NiSiO3 [R-3] / HSE06 / cell volume per atom 8.7 Å³ per atom
HfPdAgCd [F-43m] / PBEsol / cell volume per atom 17.5 Å³ per atom
GaAlBAs3 [P3m1] / r2SCAN / cell volume per atom 19.8 Å³ per atom
TlCuSe [P4/nmm] / LDA / cell volume per atom 20.6 Å³ per atom
RbAuI2 [P63/mmc] / PET-OMAD-S (machine-learned potential) / cell volume per atom 60.1 Å³ per atom
Mg2CdZn2O5 [I-4m2] / PBEsol / cell volume per atom 12.6 Å³ per atom
Sc9NiPd2 [Immm] / PBEsol / cell volume per atom 20.0 Å³ per atom
NiTeO [P4/nmm] / HSE06 (remark: doubtful: it relaxed to a cell whose proportions differ from the given one's by over 8%) / cell volume per atom 21.2 Å³ per atom
ZrAuZn [P63/mmc] / r2SCAN+SOC / cell volume per atom 17.5 Å³ per atom
Sc3S2 [R-3m], +1.2% uniaxial strain along [0001] / LDA / cell volume per atom 18.4 Å³ per atom
InGa2Al2As5 [Cm] / PBEsol / cell volume per atom 23.7 Å³ per atom
SrCu2Si [P63/mmc] / HSE06 / cell volume per atom 20.0 Å³ per atom